Computed values

compound, space group, case, experiment, functional, remark, result
Co3Cu2Ho, "P6/mmm, No. 191", -, -, BLYP+U, -, density of states within about 0.2 eV of the Fermi level 0.863 states/eV per atom; spin polarisation near the Fermi level -47.01 %; largest spin moment on one atom 3.859 μB
GeS2Sn, "P4/mmm, No. 123", -, -, DFT (PBEsol), -, elastic constant C44 19.54 GPa; Poisson's ratio (Hill average) 0.277; longitudinal speed of sound in a polycrystal 4.764 km/s; transverse speed of sound in a polycrystal 2.646 km/s; elastic Debye temperature 316.0 K
Cl5MoORb2, "I4mm, No. 107", -, -, PBEsol+DMFT, -, largest lasting moment of a d shell in the paramagnet 0.934 μB; largest instantaneous moment of a d shell 1.734 μB
AgK5O2Pt, "P4/mmm, No. 123", -, -, r2SCAN meta-GGA, -, bulk modulus 24 GPa
KSnAs, P63mc, -, -, SCAN, -, hole mass (harmonic mean over directions) 0.334 m_e
Fe2Mn2Pd3, "Imm2, No. 44", +2.25% shear strain between [100] and [010], -, PET-OMat-S (machine-learned potential), -, energy relative to the unstrained cell 2.200 meV/atom; shear stress 2.317 GPa
W, "Im-3m, No. 229", "-2.25% uniaxial strain along [111], other dimensions held", -, GFN1-xTB (tight binding), -, "energy relative to the unstrained cell 15.05 meV/atom; uniaxial stress, positive in tension -13.77 GPa"
HfTiO4, P-421m, -1.6% biaxial strain in the (001) plane, -, PET-MAD-S 1.6 (machine-learned potential), -, volume 11.2 Å³ per atom
BW2, "I4/mcm, No. 140", "-2.25% uniaxial strain along [001], other dimensions held", "unstrained BW2 (I4/mcm): band gap = 0 eV (a metal, no gap)", r2SCAN meta-GGA, -, theoretical band gap 0.00 eV
Cu2FeNi9, "P4/mmm, No. 123", -2.4% uniaxial strain along [001], -, r2SCAN meta-GGA, -, magnetic moment 0.71 μB per atom
Pd3In, Pm-3m, -0.8% uniaxial strain along [111], -, r2SCAN meta-GGA, -, theoretical band gap 0.00 eV
C4H3OsO4P, "Cc, No. 9", -, -, AK13, doubtful, electron effective mass 6.39 electron masses
Au3Co, "I4/mmm, No. 139", -, -, MACE-MPA-0 (machine-learned potential), not the ground state, formation energy 0.22 eV per atom
AlZnZr2, "P4/mmm, No. 123", -, -, SOGGA, -, lowest optical phonon at the zone centre (negative if imaginary) 128.8 cm⁻¹
S10V4Zr, "P-3m1, No. 164", -1% biaxial strain in the (0001) plane, -, r²SCAN+rVV10, -, lattice constant a 3.325 Å; lattice constant c 28.71 Å; density 3.720 g/cm³; mean distance to the nearest neighbour 2.398 Å; shortest distance from S to its first shell of neighbours 2.372 Å; longest distance from S to its first shell of neighbours 2.500 Å
PdIr6Sn4, P3m1, -, -, PET-OMat-S (machine-learned potential), without LO-TO splitting, highest zone-center phonon 220 cm⁻¹